Calculated properties

Task: estimate the r²SCAN and r²SCAN+rVV10 result for Ca2ZnBiAs in P21/m.
Answer: highest polar LO phonon frequency 287 cm⁻¹

Task: estimate the DFT-r2SCAN result for alpha-gadolinium(III) sulfide (temp. 600 K).
Answer: a-axis κph within one 100 nm crystallite 0.97 W m⁻¹ K⁻¹, lattice thermal conductivity κL of an individual 100 nm crystallite along the b axis 1.6 W m⁻¹ K⁻¹ and lattice thermal conductivity along the c axis within a single 100 nm grain 0.85 W m⁻¹ K⁻¹

Q: What does DFT-r2SCAN give for Zr2Ni2InBi in I-42d?
A: The 298 K rms displacement ⟨u_c²⟩^(1/2) of bismuth atoms is 0.068 Å and the root mean square atomic displacement (Bi, ⊥ c, 298 K) is 0.066 Å.

Q: What does HSE06 with spin–orbit coupling give for mobile electrons in Sr2Cu2O5 in Pbam?
A: The thermoelectric power (TEP) at 900 K with doping of 1e+18 per cubic centimetre is -174 μV/K, the thermoelectric power (TEP) at 900 K with doping of 1e+19 per cubic centimetre is -196 μV/K, the thermoelectric power (TEP) at 900 K with doping of 1e+20 per cubic centimetre is -221 μV/K and the thermoelectric power (TEP) at 900 K with doping of 1e+21 per cubic centimetre is -89 μV/K.

Q: What does DFT-r2SCAN give for MgZn2S3 in Cmc21 (at 600 K)?
A: The phonon frequency below which 50% of the heat is carried for a grain size of 100 nm is 59 cm⁻¹ and the phonon frequency below which 90% of the heat is carried for a grain size of 100 nm is 139 cm⁻¹.

Q: What does HSE06 with spin–orbit coupling give for p-type carriers in Na2LiAlP2 in Cmce?
A: The thermoelectric power (TEP) at 600 K with doping of 1e+18 per cubic centimetre is 716 μV/K, the thermoelectric power (TEP) at 600 K with doping of 1e+19 per cubic centimetre is 518 μV/K, the thermoelectric power (TEP) at 600 K with doping of 1e+20 per cubic centimetre is 321 μV/K and the thermoelectric power (TEP) at 600 K with doping of 1e+21 per cubic centimetre is 133 μV/K.

Task: estimate the r²SCAN+rVV10 result for HoBi (holmium monobismuthide) in Fm-3m.
Answer: highest phonon frequency ω_max 137 cm⁻¹, DOS-weighted average phonon frequency ωav 92 cm⁻¹, ΘD from the first moment of the phonon DOS 176 K, largest gap in the phonon spectrum 0 cm⁻¹, energy of zero-point lattice vibrations 17.0 meV/atom and mass-specific isochoric heat capacity at 298 K 0.131 J/(g K)

Q: What does r²SCAN and HSE06 give for SrPdCr2O8 in P-3?
A: The vibrational frequency with the highest IR intensity is 868 cm⁻¹, the band strength A of the most intense IR absorption is 6209 km/mol, the total IR intensity is 8658 km/mol and the highest polar LO phonon frequency is 1002 cm⁻¹.

Q: What does HSE06 with spin–orbit coupling give for mobile electrons in BaHfOS2 in P4/mmm?
A: The (S²σ/τ)_max at T = 300 K is 4.1 ×10¹⁰ W/(m K² s), the (S²σ/τ)_max at T = 600 K is 11 ×10¹⁰ W/(m K² s) and the (S²σ/τ)_max at T = 900 K is 21 ×10¹⁰ W/(m K² s).

Q: What does DFT-r2SCAN give for CeCrS3 in Pnma?
A: The average volume per atom is 19.4 Å³ per atom.

Task: estimate the DFT-r2SCAN result for Nb2AlC MAX phase in P63/mmc (temp. 600 K).
Answer: median free path of the heat carriers 26 nm, median group velocity of heat-carrying phonons 3.0 km/s and median relaxation time of heat-carrying phonons 9.5 ps

Task: estimate the DFT-r2SCAN result for K2CaSi2O5(CO3) in P6322.
Answer: 298 K rms displacement ⟨u_c²⟩^(1/2) of carbon atoms 0.101 Å, root mean square atomic displacement (C, ⊥ c, 298 K) 0.078 Å, 298 K rms displacement ⟨u_c²⟩^(1/2) of oxygen atoms 0.131 Å and root mean square atomic displacement (O, ⊥ c, 298 K) 0.106 Å